{"compound": "antipolar o-Hf₀.₅Zr₀.₅O₂ (Pbca) doped with 3.12 cat.% Sc and with F on 1.56% of the anion sites", "system": "cell and ions relaxed to zero stress, single Zr₁₆Hf₁₅ScO₆₃F SQS cell", "method": "PBEsol", "remark": "not checked against measurements", "shortest edge of the pseudocubic cell [Å]": 5.007, "middle edge of the pseudocubic cell [Å]": 5.062, "longest edge of the pseudocubic cell [Å]": 5.232}
{"compound": "polar orthorhombic HfO₂ (space group 29) with cation-site In at 6.25% and compensating O vacancies on 1.56% of the O sublattice", "system": "film orientation (001), biaxial strain +2%, one Hf₃₀In₂O₆₃ SQS, switching path: uniform, via tetragonal", "method": "HSE06 on r²SCAN+rVV10 geometries", "remark": "the tetragonal structure is no minimum here, so the path may pass by others", "computed band gap (at the transition state) [eV]": 5.25}
{"compound": "SiHI₂/PtSi(011) (b < a < c setting, Si-terminated) with 17.7 Pt/nm² preadsorbed", "system": "slab area 1.58 × 10⁻¹⁴ cm² per cell", "method": "RPBE//rev-vdW-DF2", "remark": "the same calculation in rev-vdW-DF2 missed its lab check on clean surfaces; a pose with a barely broken bond is lower; an adsorbed state may be short-lived", "formation energy (against HI(g), SiH4(g) and H2(g)) [eV]": -2.13, "change in adsorption energy from the clean surface (positive if weaker) [eV]": -0.28}
{"compound": "OH-terminated α-cristobalite SiO₂(101) with 4.9 single Si-OH groups per nm²", "system": "band of the bend of SiH bonded to two N and O (mixed with the torsion of OH bonded to Si; the lower in wavenumber of 2 such; one mode per cell) at the reacting site after the step Hf-O-H* + SiH(NMe2)3 → Hf-O-SiH(NMe2)2* + HNMe2 (earlier: HfCl4 binds at O-H and loses Cl as HCl, then H2O replaces the grafted group's Cl with OH, releasing HCl (three times)), computational cell 1.6 nm² in area", "method": "r²SCAN+rVV10", "remark": "the product may have lower forms", "share of the named motion in the band [%]": 53}
{"compound": "TiO₂ glass", "system": "reaction Ti-O + HCl → Ti-Cl + H-O of one molecule with one Ti-O bond, for the bond with the lowest-energy transition state found", "method": "r²SCAN+rVV10", "remark": "barely checked against measurements; a learned potential made the glass; probably about 0.2 eV too low, to judge by coupled cluster on molecules; the search is unsure in glasses with a metal; the molecule may have easier ways to react; the attacked bond doesn't fully break", "activation barrier (from the molecule's lowest state beside the bond) [eV]": 0.02}
{"compound": "InAl₃As₄", "space_group": "P-43m", "system": "Co_Al, ordered alloy", "method": "HSE06", "remark": "a charge may not be stable; this method missed its lab check", "highest stable charge [e]": 1}
{"compound": "oxygen vacancy near the GeO₂/Ge(001) interface", "system": "0.6 Å into the amorphous GeO2 from interface 1, total charge 0, reaction: among the atoms of Ge-Ge + HCl, a step that breaks Ge-Ge and O-H and forms Ge-Cl, Ge-O, Ge-H and Ge-O", "method": "r²SCAN+rVV10", "remark": "one path at one site in one model; may include a change elsewhere in the stack; not checked against measurements", "reaction energy (final less initial state) [eV]": -1.67}
{"compound": "HZO (HfZrO₄)", "space_group": "Pc", "system": "Ta_Hf–Hᵢ complex, spin magnetic moments of 1 and 0 μB in charge states +1 and 0, respectively, metastable in charge state +1", "method": "HSE06", "remark": "one charge is never the lowest (negative U); a lower electronic state was found; the host also self-traps holes; such energies were too low in their lab check", "vertical emission energy if radiative (hole capture at charge 0) [eV]": 0.61}
{"compound": "wurtzite ZnO with Ca on 25% of the cation sites", "system": "(0001) film at +3% biaxial strain, one quasi-random Zn36Ca12O48 cell, single domain", "method": "PBEsol", "remark": "not checked against measurements", "elastic constant C11 [GPa]": 162, "elastic constant C12 [GPa]": 99, "elastic constant C13 [GPa]": 88, "elastic constant C33 [GPa]": 114, "elastic constant C44 [GPa]": 42}
{"compound": "the reaction Ni(tmeda)Cl2(g) → Ni(s) + 5/2 C(s) + N2(g) + 7/2 CH4(g) + 2 HCl(g)", "system": "tmeda: tetramethylethylenediamine", "method": "RPBE//rev-vdW-DF2", "remark": "this method missed its lab check, putting depositions too far uphill", "electronic reaction energy [eV]": -2.02, "reaction free energy with each gas at 1 bar (200 °C) [eV]": -6.52, "reaction free energy with each gas at 1 bar (300 °C) [eV]": -7.32, "reaction free energy with each gas at 1 bar (400 °C) [eV]": -8.12}
{"compound": "low-density a-InGaZnO₄ model with ρ = 5.53 g·cm⁻³", "system": "O atom (neighbours Ga at 1.78 Å (which has 4 O), In at 1.98 Å (4 O); 3.89 Å from the defect) at an O vacancy (charge +2; the missing O was bonded to 3 In and 1 Zn; nearest metals In at 2.2 Å, In at 2.4 Å, In at 2.8 Å, In at 3.3 Å and Zn at 3.5 Å), 1 eV smearing, energy calibration from the experimental ZnO peak position", "method": "LAK with a full core hole on r²SCAN geometries", "remark": "such values missed their lab check; a learned potential made the glass; includes a lasting rearrangement of the glass", "onset of the O K-edge absorption (where the cross-section reaches 0.25 Mb) [eV]": 530.40, "centroid of the O K-edge absorption (over 528 to 548 eV) [eV]": 538.14, "peak energy of the O K-edge absorption (1st of 3 peaks) [eV]": 533.0, "peak energy of the O K-edge absorption (2nd of 3 peaks) [eV]": 535.3, "peak energy of the O K-edge absorption (3rd of 3 peaks) [eV]": 542.6}
{"compound": "β-Si3N4", "space_group": "P63/m", "system": "Pd on Si's site, charge 0, spin 1, about C1 symmetry, nucleus: N with 2 Si at 1.71 to 1.72 Å and 1 Pd at 1.88 Å, 1.88 Å from the atom with the most spin", "method": "HSE06", "remark": "the ground state is unsure", "principal ¹⁴N hyperfine value (smallest in size) [MHz]": -0.49, "principal ¹⁴N hyperfine value (middle in size) [MHz]": 3.90, "principal ¹⁴N hyperfine value (largest in size) [MHz]": 21.0, "core-polarization part of the isotropic ¹⁴N hyperfine coupling [MHz]": -8.21}